DFT results

DFT-HSE06 predicts that H$_{\mathrm{i}}$–N$_{\mathrm{B}}$ in h-BN (P6$_3$/mmc, #194) (at the measured lattice, charge 0, spin 1/2, about Cs symmetry, nucleus: B with 3 N at 1.45 to 1.48 Å, 2.51 Å from the atom with the most spin, mean of 2 alike) (remark: in a test radical the isotropic part was over 25% off the all-electron value) has a smallest-magnitude principal value of the ¹¹B hyperfine tensor of 5.38 MHz, a middle ¹¹B hyperfine tensor eigenvalue (ordered by magnitude) of 7.77 MHz, a ¹¹B hyperfine tensor eigenvalue of largest magnitude of 14.4 MHz and a part of the ¹¹B hyperfine constant a$_{iso}$ due to core-electron spin polarization of -3.08 MHz.